## Hg2BiCl (R3m)
PET-OMat-S (machine-learned potential) results
ΔE_f: -0.19 eV/atom

## PtVS4 (P2/m), external pressure of 1 GPa
DFT (LDA) results
DOS near E_F (about ±0.2 eV): 0.443 states/eV per atom
spin polarisation in the vicinity of the Fermi level: 69.35 %
largest atomic spin magnetic moment: 0.942 μB

## HfN (P6_3mc)
RPBE results
DOS near E_F (about ±0.2 eV): 0.721 states/eV per atom
Fermi velocity averaged over the Fermi surface: 3.761 10⁵ m/s

## ZnCd2MgS4 (P3m1), +1.6% axial strain along [11-20] at fixed cross-section
DFT (LDA) results
hole eff. mass (directional harmonic avg.): 0.443 m0

## cubic TaBiBa2O6 (Fm-3m)
SevenNet-l3i5 (machine-learned potential) results
volume: 16.4 A^3/atom

## Ti2HfN3 (C2/m), Immm-ordered
RPBE results
volume: 10.7 A^3/atom

## MoTaS4, two-dimensional crystal, uniaxially strained in-plane by +0.5%, normal to a shortest lattice vector
DFT-PBE results
workfunction: 5.97 eV

## InFeCo2 (P4/mmm)
DFT-r2SCAN results
net magnetization: 1.40 μB/atom

## Ru3Ir (Pmm2)
LDA (VWN) results
calculated band gap: 0.00 eV

## MgBaAsCl (P4/nmm)
DFT-PBEsol results
DOS near E_F (about ±0.2 eV): 0.177 states/eV per atom

## Tl2Ni3CrSe4 (P-4m2)
DFT-r2SCAN results
remark: doubtful
net magnetization: 0.38 μB/atom

## GeSb2Se2Te2, two-dimensional crystal
DFT-HSE06 results
remark: doubtful: the k-points may have missed a band edge, or a crossing of bands
calculated band gap: 0.49 eV